Computed values

When the complex formed by a substitutional N impurity at the O site and a substitutional Sc impurity at the Hf site in ferroelectric orthorhombic hafnium oxide (charge +1, spin 1/2, on the O site with 3 Hf at a mean 2.10 Å, about C1 symmetry, nucleus: O with 3 Hf at 2.04 to 2.13 Å, 2.56 Å from the atom with the most spin) is calculated with r2SCAN on HSE06 geometries (remark: the electron may be partly the host's own), the quadrupole coupling eQVzz/h of ¹⁷O is 1.65 MHz and the net spin on the atom (in its Voronoi cell) is 0.034 electrons.